Simulation summary

When Zn<sub>2</sub>GeS<sub>4</sub> in I-42m, No. 121 is calculated with HSE06@PBE, the computed E<sub>g</sub> is 3.52 eV.
We ran PBE+D3(BJ) on a freestanding sheet of platinum diselenide (PtSe<sub>2</sub>) (2L, parallel orientation, Se eclipsing Se) and found that its computed E<sub>g</sub> is 0.81 eV.
When a sheet of WS2 (two layers, parallel, S over S) is calculated with PBE+D3(BJ), the computed E<sub>g</sub> is 1.67 eV.
We ran r2SCAN on Nb<sub>2</sub>MoWS<sub>2</sub>Se<sub>6</sub> in Pmm2, No. 25 (1/1 SL) and found that its computed E<sub>g</sub> is 0.00 eV.